MoP (space group P-6m2, No. 187), O bound to the P vacancy, O next to 3 Mo
functional: r2SCAN+rVV10 on rescaled r2SCAN geometries
remark: not checked against measurements
binding energy of interstitial oxygen to the vacancy excluding ZPE (positive for attraction): 2.78 eV
Eb(O–vacancy) for interstitial O (positive = bound, incl. r²SCAN ZPE): 2.79 eV